Computed values

1. GeSiC2 (space group R3m), 20 GPa: PBEsol on HSE06 bands+SOC (remark: doubtful) mean mobility of electrons over crystal directions at room temperature 1079 cm²/(V s), 300 K electron mobility parallel to the basal plane 963.5 cm²/(V s), electron mobility along the c axis at room temperature 1310 cm²/(V s), hole mobility μh at room temperature (averaged over directions) 350.8 cm²/(V s), hole drift mobility μp (⊥ c, T = 300 K) 499.2 cm²/(V s), hole mobility along the c axis at room temperature 53.88 cm²/(V s)